First-principles data

When a parallel bilayer of GaSe-type GaTe in AbbA BccB stacking (sites lettered from the bottom, anions in capitals) is calculated with optB86b-vdW (remark: not checked against measurements), the valence-band maximum (VBM) vs. vacuum above the slab is -5.081 eV and the conduction band minimum relative to the top vacuum level is -4.174 eV. We ran ωB97M-V//r2SCAN+rVV10 on the reaction N2H4(g) + CH3* → N2H3* + CH4(g) (exchange with a surface group; the molecule's H atom bonds to the surface group's C atom, and the rest of the molecule stays on the surface) at a surface Ga atom on GaN(0001) surface with spectator H adatoms away from the reaction site (H on three top atoms in four, a neighbouring Ga bears H, 1.05 nm² cell) (remark: not checked against measurements) and found that its adsorption energy before reaction (negative if bound) is -2.32 eV, its reaction energy after desorption of the gaseous product, relative to the separated reactants is -1.49 eV, its E(adsorbed products) − E(separated reactants), before desorption is -1.89 eV and its energy of desorption of the gaseous product is 0.40 eV.